Al9Ta2Ti (C2/m) by GGA-PBEsol -> average distance d_avg from Ta to the 12 nearest atoms 2.815 Å